First-principles data

## diamond cubic Si (Fd-3m), interstitial Hf, charge 0, spin 1, about C3v symmetry, nucleus: Si with 4 Si at 2.35 to 2.36 Å, 5.95 Å from the atom with the most spin, mean of 6 alike
DD-PBE0 on HSE06 geometries results
remark: the ground state is unsure; sensitive to the k-mesh
net spin on the atom (in its Voronoi cell): 0.008 electrons